DFT results

Crystal	Symmetry	Case	Theory	Remark	Result
rhodium	Fm-3m	Ge randomly substituted for Rh, 5.8 per 100 lattice sites, atoms at rest, averaged over directions	LDA + Kubo-Greenwood on PBEsol geometries	-	ρ0 21.1 μΩ·cm; residual resistivity per unit defect concentration 3.7 μΩ cm per % of sites
wurtzite AlN	P63mc	Ca on Al's site next to Mg on Al's site, charge +1, spin 3/2, about Cs symmetry, nucleus: Mg with 4 N at 1.98 to 2.11 Å, part of the defect, 2.11 Å from the atom with the most spin	HSE	a state with opposed spins is lower; the ground state is unsure	e²qQ/h for ²⁵Mg 14.5 MHz; quadrupole asymmetry parameter 0.33; spin-up minus spin-down electron count in the atom's Voronoi cell 0.006 electrons; s-orbital spin population in the atom's PAW sphere -0.002 electrons; site-projected net spin of p character (PAW sphere) 0.001 electrons; d-orbital spin population in the atom's PAW sphere 0.003 electrons
SiF4 adsorbed on Ge(100)-(2×1), with one OH and one H on each dimer, and every OH on the same side of the row	-	coverage 0.78 per nm², intact	r2SCAN+rVV10	-	adsorbate net charge from Bader analysis -0.08 e; vacuum level shift upon adsorption 0.60 eV
ZrN	Fm-3m	interstitial B, most stable site, B takes a site of N and pushes that atom out, B next to 1 N, host N displaced off the lattice sites, B taken from B2H6 with release of H2	r²SCAN	not checked against measurements	E_sol (no ZPE) 3.65 eV; solution energy E_sol including zero-point energy 3.33 eV
nitrogen vacancy with an added fluorine atom near the interface of Si3N4 deposited on the polar faces of Al0.25Ga0.75N	-	1.2 Å into the amorphous Si3N4 from interface 1, the metal face, (0001), of Al0.25Ga0.75N against Si3N4	HISS	one site in one model; the same calculation in HSE06 missed its lab check	thermodynamic charge transition level ε(+2/0) referenced to the Al0.25Ga0.75N valence band maximum 2.93 eV
fluorite PtAl2(110) with 8.1 O atoms per nm², deposited at random and annealed	-	mean of 2 samples, 148 Å² surface cell	r²SCAN	not checked against measurements	share of surface-reflected electrons that conserve k∥ 0.30; proportion of electrons scattered into another band on reflection 0.53
AlHMe2 adsorbed on bare monoclinic HfO2(-111)	-	coverage 0.76 per nm², intact	r2SCAN+rVV10	-	adsorbate net charge from Bader analysis 0.14 e; vacuum level shift upon adsorption 0.14 eV
WN	Pm-3m	Cl migration by the interstitial mechanism, at rest Cl takes a site of N and pushes that atom out	RPBE + harmonic transition-state theory on rescaled r2SCAN geometries and vibrations	not checked against measurements; the lowest interstitial has a host atom off its site, which may take a high barrier to reach; in the undisturbed crystal it would dissolve less, bind to vacancies much more strongly and perhaps move faster; one saddle of the network is mostly a move of host atoms, with an assumed prefactor; a lower path may have been missed	log10 of the diffusion coefficient in m²/s at 100 °C -76.5; log10 of the diffusion coefficient in m²/s at 400 °C -46.0; log10 of the diffusion coefficient in m²/s at 800 °C -31.8; activation energy for diffusion from the Arrhenius slope at 400 °C 5.08 eV; log10 of the diffusion pre-exponential factor D0 (m²/s) at 400 °C -8.0
the reaction SiH3Cl* → SiH3* + Cl* on Si-terminated MnP-type RhSi(011) (axes b < a < c) precovered with 8.8 Cl per nm²	-	1.58 nm² cell	r2SCAN+rVV10//rev-vdW-DF2	the same calculation in rev-vdW-DF2 missed its lab check on clean surfaces' barriers; it binds differently on the clean surface; the clean surface's value is doubtful	transition-state energy relative to that on the clean surface, both referenced to the gas phase 2.03 eV
cristobalite-like germanium diselenide	I-42d	Be_Ge center, in the growth that favours it most, with chemical potentials relative to the elements of -1.88 eV for Be and -0.9 eV for Ge	r2SCAN+rVV10 with HSE06 band edges	not checked against measurements	formation energy at the VBM for charge state 0 1.50 eV; formation energy at the VBM for charge state -2 3.44 eV; defect formation enthalpy with the Fermi energy at midgap 1.07 eV
amorphous phase of In-Ga-Zn-O with 5:1:6 cation stoichiometry	-	O atom (bonded to 1 Ga and 2 Zn; 1.74 Å from the defect) at interstitial H (charge -1; as a hydroxyl; nearest metals Zn at 2.5 Å, Zn at 2.6 Å, Ga at 2.6 Å, Zn at 2.7 Å and Zn at 3.0 Å)	LAK on r2SCAN geometries	such values missed their lab check; a learned potential made the glass; it may ionize in a larger cell; metals trap two of the electrons, and in HSE06 such forms are almost never as stable as charge +1; includes a lasting rearrangement of the glass	C_Q(¹⁷O) 4.04 MHz
reaction Al(N(CH3)2)2(Me-amd)* → Al(N(CH3)2)2* + Me-amd* on Al/Cu-terminated η2-CuAl(001) (axes b < c < a)	-	Me-amd: N,N'-dimethylacetamidinate	optB88-vdW//rev-vdW-DF2	this method puts whole depositions too far uphill	ΔE of reaction with adsorbates at infinite separation -0.64 eV